DFT results

Task: estimate the r2SCAN result for Cs3Ca2F7 [I4/mmm].
Answer: elastic shear modulus 20 GPa and modulus of elasticity in tension 52 GPa

Task: estimate the HSE06 result for LiAuF4 (lithium gold fluoride) [Cmc21, no. 36].
Answer: calculated lowest direct bandgap 4.27 eV and calculated band gap including spin-orbit coupling 4.17 eV

Q: What does r2SCAN+rVV10 give for KBa2Cr4P4 (potassium barium chromium phosphide) [I4mm, no. 107]?
A: The E_form is -0.72 eV/atom.

Q: What does r2SCAN give for the (103) face of FeCo2Si3 (iron cobalt silicide) [P212121, no. 19]?
A: The E_vac − EF is 5.05 eV.

Q: What does r2SCAN+U give for BaNdGaO4 (barium neodymium gallium oxide) [P212121, no. 19]?
A: The E_form is -3.05 eV/atom.

Q: What does PBEsol give for the (103) surface of Pt2PbSb [Pmmn]?
A: The E_vac − EF is 4.41 eV.

Task: estimate the r2SCAN result for YPdGa [Pnma].
Answer: E_form -0.94 eV/atom

Task: estimate the r2SCAN result for Li3Zn2Be2Al3S10 [P21, no. 4].
Answer: cell volume per atom 18.5 Å^3/atom

Q: What does HSE06 give for La2O2(O2) [C2/m, no. 12]?
A: The calculated lowest direct bandgap is 5.44 eV and the calculated band gap including spin-orbit coupling is 5.27 eV.

Task: estimate the r2SCAN result for Ag2Te3O8 [P212121, no. 19].
Answer: total magnetic moment per atom 0.00 Bohr magnetons per atom

Task: estimate the r2SCAN+U+rVV10 result for the (02-21) face of Ni(NO3)2 [R-3, no. 148].
Answer: surface energy σ 0.45 J/m2

Task: estimate the HSE06 result for CaMo6O12 (calcium molybdenum oxide) [I4/m, no. 87].
Answer: cell volume per atom 11.5 Å^3/atom

Task: estimate the r2SCAN result for the (010) face of Tm3AlO6 (thulium aluminum oxide) [P21/c, no. 14].
Answer: surface energy σ 1.47 J/m2

Task: estimate the r2SCAN+rVV10 result for Li3B13N14 [Pm, no. 6].
Answer: cell volume per atom 8.7 Å^3/atom

Task: estimate the r2SCAN+rVV10 result for the (101) surface of AcCdSbSe [Pmmn].
Answer: surface energy σ 0.71 J/m2

Task: estimate the r2SCANh result for Ca7PtGa16Se16S16 [P2, no. 3].
Answer: cell volume per atom 23.8 Å^3/atom

Q: What does r2SCAN give for the (01-12) surface of Sc3WRe5 [R-3m]?
A: The surface energy σ is 2.84 J/m2.

Q: What does HSE06 give for W3Mo22S47 (tungsten molybdenum sulfide) [P31m, no. 157]?
A: The calculated band-gap energy is 1.15 eV.

Q: What does r2SCAN give for RbMo2HgSb5 (rubidium molybdenum mercury antimonide) [I4/mcm, no. 140]?
A: The mass density is 7.00 g/cc, the cohesive energy of the solid is 2.78 eV/atom and the density of states at the Fermi energy is 0.387 per eV per atom.

Task: estimate the r2SCAN+rVV10 result for Ge5O(AsO4)6 [P-31c].
Answer: splitting between the lowest and next conduction bands at the conduction band minimum 0.76 eV, smallest separation ΔE_min to the next band for near-edge hole states 0.00 eV, minimum eigenvalue of the hole effective-mass tensor 3.85 mₑ, mh* along the heaviest direction 15.29 mₑ, splitting between the spin-up and spin-down valence band maxima 0.00 eV and VB1–VB2 splitting at the VBM 0.00 eV

Q: What does RPBE give for the (001) surface of Zr5Ir3Au7 [Cm] (remark: on the ZrIrAu side of (001), C next to Au, Ir and Zr, O to Zr)?
A: The DFT-RPBE CO dissociation barrier starting from the gas-phase molecule is 0.85 eV, the DFT-RPBE CO dissociation barrier relative to the adsorbed molecule is 2.52 eV, the DFT-RPBE transition state energy for dissociative chemisorption of CO is 0.85 eV and the final-state energy EFS for CO dissociation (adjacent fragments, RPBE) is 0.54 eV.

Task: estimate the r2SCAN result for CaGe3 (calcium germanide) [Cmcm, no. 63].
Answer: E_form -0.24 eV/atom

Q: What does HSE06+D3 give for Ba3Ge(PF6)8 [C2, no. 5]?
A: The total magnetic moment per atom is 0.00 Bohr magnetons per atom.

Task: estimate the r2SCAN result for LuWN3 (lutetium tungsten nitride) [Pbcn, no. 60].
Answer: mass density 8.85 g/cc, decomposition energy ΔEd (compound minus competing phases) -81 meV/atom and cohesive energy of the solid 6.50 eV/atom